{"formula": "Na₃CaTa₄N₈", "sg": "R3̄m, No. 166", "xc": "r2SCAN", "density of states within about 0.4 eV of the Fermi level [states/eV per atom]": 0.190, "energy of mixing from CaTaN2 and NaTaN2 in the R-3m structure [meV/atom]": -6.926}
{"formula": "Zr₅Sb₃", "sg": "P6₃/mcm, No. 193", "case": "neutral Zr monovacancy (5-fold site), 32 atoms/cell", "xc": "HSE06", "density of states within about 0.4 eV of the Fermi level [states/eV per atom]": 0.566}
{"formula": "Zr2Si2TeSe", "sg": "P4mm", "case": "Ge substituting for Si, 1 in 8", "xc": "PBEsol", "density of states within about 0.4 eV of the Fermi level [states/eV per atom]": 0.167}
{"formula": "Nb₂Se₃", "case": "Ta on the Nb site (site 1 of 2) in a sheet, 1 out of 14", "xc": "r2SCAN", "density of states within about 0.4 eV of the Fermi level [states/eV per atom]": 0.381}
{"formula": "HgGeTe", "sg": "P3m1, No. 156", "case": "Ga on the Hg site, dopant: Ga, 11.1%", "xc": "MS-PBEl", "density of states within about 0.4 eV of the Fermi level [states/eV per atom]": 0.293}
{"formula": "Ti₄VGe₃", "sg": "I4/mcm, No. 140", "xc": "HSE06", "density of states within about 0.4 eV of the Fermi level [states/eV per atom]": 0.491}
{"formula": "Ta5Nb5C2N3", "sg": "P3m1", "xc": "PBEsol", "density of states within about 0.4 eV of the Fermi level [states/eV per atom]": 0.383}
{"formula": "ScZr2InN", "sg": "P4/mmm", "case": "neutral Sc-on-Zr antisite, 30-atom cell", "xc": "HSE06", "density of states within about 0.4 eV of the Fermi level [states/eV per atom]": 0.485}
{"formula": "V₃Cu", "sg": "Pm3̄n, No. 223", "case": "neutral vanadium monovacancy, 32 atoms/cell", "xc": "PBEsol", "density of states within about 0.4 eV of the Fermi level [states/eV per atom]": 1.304, "net spin moment of the cell [μB]": 0.000, "largest spin moment on one atom [μB]": 0.000}
{"formula": "Mg₃Au₂In", "sg": "Pmc2₁, No. 26", "case": "Pb on the In site, 1 out of 4", "xc": "PBEsol", "density of states within about 0.4 eV of the Fermi level [states/eV per atom]": 0.298}
{"formula": "WC-type NbN", "sg": "P6̄m2, No. 187", "case": "Sb on the Nb site, 1 out of 18", "xc": "r2SCAN+SOC", "density of states within about 0.4 eV of the Fermi level [states/eV per atom]": 0.082}
{"formula": "HfTi₅C₃N₃", "sg": "P4mm, No. 99", "xc": "optB88-vdW", "density of states within about 0.4 eV of the Fermi level [states/eV per atom]": 0.330}
{"formula": "NiAgS4", "sg": "P2/c", "case": "neutral Ag vacancy, 24-atom cell", "xc": "HISS", "density of states within about 0.4 eV of the Fermi level [states/eV per atom]": 0.421}
{"formula": "Mn2ZnAl", "sg": "P4/mmm", "xc": "r2SCAN", "density of states within about 0.4 eV of the Fermi level [states/eV per atom]": 0.549, "spin polarisation near the Fermi level [%]": -41.26, "shear modulus (Hill average) [GPa]": 66.32, "Young's modulus (Hill average) [GPa]": 161.8, "elastic constant C11 [GPa]": 175.2, "elastic constant C12 [GPa]": 55.45}
{"formula": "Mg₂Pd₃Sn", "sg": "C2/m, No. 12", "xc": "r2SCAN+rVV10+SOC", "density of states within about 0.4 eV of the Fermi level [states/eV per atom]": 0.345}
{"formula": "Sc3P2Bi", "sg": "P63/mmc", "xc": "HSE06", "density of states within about 0.4 eV of the Fermi level [states/eV per atom]": 0.297}